Simulation summary

WCoCu in I4mm
functional: DFT-r2SCAN
reflectance at 589 nm: 56.03 %
index of refraction at 589 nm: 4.582
index of refraction at 193 nm: 1.467

Au₂In₃P₅ in P4/mmm
functional: DFT-r2SCAN
reflectance at 589 nm: 55.10 %
imaginary part of the refractive index at 589 nm: 3.165
index of refraction at 193 nm: 1.095

Hf4SnC2As in P-6m2
functional: SCAN
reflectance at 589 nm: 49.30 %
index of refraction at 589 nm: 3.169
imaginary part of the refractive index at 589 nm: 2.761
index of refraction at 193 nm: 1.895
imaginary part of the refractive index at 193 nm: 2.147

NiAg8 in I4/mmm, +6.75% shear strain between [001] and [100]
functional: SG4
reflectance at 589 nm: 81.89 %
index of refraction at 589 nm: 0.912
imaginary part of the refractive index at 589 nm: 4.059
index of refraction at 193 nm: 0.974
imaginary part of the refractive index at 193 nm: 1.369

In₁₂Mn in Im-3, under 2 GPa
functional: DFT-r2SCAN
reflectance at 589 nm: 84.96 %
index of refraction at 589 nm: 1.604
imaginary part of the refractive index at 589 nm: 5.992
index of refraction at 193 nm: 0.220
imaginary part of the refractive index at 193 nm: 1.920

HfSn2 in Cmcm
functional: MS2
reflectance at 589 nm: 58.57 %
index of refraction at 589 nm: 4.083
imaginary part of the refractive index at 589 nm: 3.685
index of refraction at 193 nm: 0.970
imaginary part of the refractive index at 193 nm: 2.841

Ag₂BaAs₂ in I4/mmm
functional: MS-B86bl
reflectance at 589 nm: 38.49 %
index of refraction at 589 nm: 2.720
imaginary part of the refractive index at 589 nm: 1.962
index of refraction at 193 nm: 1.379
imaginary part of the refractive index at 193 nm: 1.787

ordered CdSnS₀.₅Te₁.₅ in P4mm
functional: DFT-PBEsol
reflectance at 589 nm: 57.52 %
index of refraction at 193 nm: 1.152
imaginary part of the refractive index at 193 nm: 1.896

L12 Al₃Ti, ε_biax = +1.5% in the (001) plane, all other strains zero
functional: DFT-r2SCAN
reflectance at 589 nm: 50.59 %
index of refraction at 589 nm: 3.424
imaginary part of the refractive index at 589 nm: 2.854
index of refraction at 193 nm: 0.866
imaginary part of the refractive index at 193 nm: 3.217

ZnO in P3m1, (0001) biaxial strain, ε = +1.2%
functional: DFT-r2SCAN
reflectance at 589 nm: 12.49 %
index of refraction at 589 nm: 2.038
imaginary part of the refractive index at 589 nm: 0.294
index of refraction at 193 nm: 2.011
imaginary part of the refractive index at 193 nm: 0.434
observed: unstrained ZnO (zincite, P63mc): refractive index = 2.013 (at 589 nm)

V₃B₂ in P4/mbm, (001) biaxial strain, ε = -1.6%
functional: DFT-r2SCAN
remark: doubtful: two programs disagree under PBEsol
reflectance at 589 nm: 54.52 %
imaginary part of the refractive index at 589 nm: 3.240
imaginary part of the refractive index at 193 nm: 2.297

TaP in Cmcm, ε_biax = +2% in the (001) plane, all other strains zero
functional: DFT-PBEsol
reflectance at 589 nm: 53.48 %
index of refraction at 589 nm: 3.509
imaginary part of the refractive index at 589 nm: 3.137
index of refraction at 193 nm: 2.243
imaginary part of the refractive index at 193 nm: 2.544

Hg₃BeSeTe₃ in Amm2
functional: MS2
reflectance at 589 nm: 37.48 %
index of refraction at 589 nm: 3.612
imaginary part of the refractive index at 589 nm: 1.356
index of refraction at 193 nm: 1.599
imaginary part of the refractive index at 193 nm: 2.213

Hg4Se3S in Cc
functional: r²SCAN+D4
remark: doubtful: the cells may differ in a second way, such as a distortion that only some of them made, so their differences needn't come from the stated change
reflectance at 589 nm: 31.73 %

InPt₆Mn in P4/mmm, applied [110]–[001] shear of +1.8%
functional: DFT-r2SCAN
reflectance at 589 nm: 59.56 %
index of refraction at 589 nm: 3.409
imaginary part of the refractive index at 589 nm: 3.779
index of refraction at 193 nm: 1.641
imaginary part of the refractive index at 193 nm: 1.711

NiCrYBaO₅ in P4mm
functional: DFT-r2SCAN
reflectance at 589 nm: 19.44 %
index of refraction at 589 nm: 2.371
imaginary part of the refractive index at 589 nm: 0.640
index of refraction at 193 nm: 1.959
imaginary part of the refractive index at 193 nm: 0.901